DFT results

crystal	functional	remark	nearest-neighbour Cu_ads–Al_surf distance [Å]	d_min(Cu_ads-Cu_surf) [Å]	nearest-neighbour C_ads–Al_surf distance [Å]	nearest-neighbour O_ads–Al_surf distance [Å]	length of the longest C-C bond within the adsorbed species [Å]	d_Cu–O of the adsorbed species [Å]
Cu(CH3C(O)CHC(CH2)O) adsorbed on Al/Cu-terminated θ-CuAl2(101)	rev-vdW-DF2	some starts fell apart, so it may be short-lived	2.34	2.59	2.22	1.84	1.49	2.05